ordered Sn0.25Si0.25Ge0.5 (010) surface in Fmm2, 4.9 Å film with H-terminated surfaces
functional: PBE+D3
electron affinity (EA): 3.66 eV

AsNb4P5Ta2 in Cm, As_{P}[0] defect (site 2 of 5), 36-atom host supercell
functional: PBE0
remark: doubtful
calculated largest eigenvalue gap in the neighborhood of the Fermi level: 0.777 eV
calculated ε(lowest unoccupied) − ε(highest occupied): 0.777 eV

CoAgCu in P3m1
functional: PBE
remark: not the ground state; doubtful: it includes the strain energy of another functional's geometry
heat of formation: 0.30 eV atom⁻¹

ordered In0.6Ga0.4As in Imm2
functional: PET-OMAD-S+D3(BJ) (machine-learned potential)
atomic volume: 25.1 Å3/atom

YNbO4 (yttrium orthoniobate) in P21
functional: optB86b-vdW
hole eff. mass (directional harmonic avg.): 1.802 m_e

CsRbKScH6 in F-43m
functional: revTPSS
hole eff. mass (directional harmonic avg.): 1.401 m_e

InGaAl2S6 in R3
functional: PET-OMat-S (machine-learned potential)
aggregate shear-wave velocity V_S: 3.114 km/s
Debye temperature (elastic): 388.4 K

lanthanum ruthenium aluminum boride LaRu2Al2B in P4/mmm, Cu_{Ru} defect, substituted fraction x = 1/8
functional: PBE
N(E) within ~0.4 eV of E_F: 0.477 states/eV per atom

GeSi7TaW3 in Cm, Ti_{W} defect (site 1 of 3), 16.7% Ti substitution
functional: PBE
N(E) within ~0.4 eV of E_F: 0.247 states/eV per atom

hexagonal cadmium(II) selenide (10-10) surface, 14.9 Å thin film
functional: HSE06@PBE
calculated E_g (direct): 1.824 eV
experiment: bulk CdSe (P63mc): band gap = 1.74 eV (300 K)

titanium niobium nitride Ti5NbN6 in C2/m, (100) surface, 4.5 Å thin film
functional: r2SCAN
remark: doubtful
N(E) within ~0.2 eV of E_F: 0.495 states/eV per atom

Ni3Fe intermetallic, (111) film, ~8 Å thick
functional: r2SCAN
net magnetization: 1.30 Bohr magnetons per atom